crystal, symmetry, case, functional, remark, highest optical phonon frequency at Γ [cm-1]
Ag2 Ba1 Ge1 S1 Se3, P1, +2% [100] uniaxial strain, hybrid DFT (HSE06), without LO-TO splitting, 372
Na4CuNCl2, Immm, -, DFT (r2SCAN), without LO-TO splitting, 704